Calculated properties

LDA gives Ga3InP4 (space group P3m1, no. 156) a theoretical minimum direct band gap of 0.786 eV.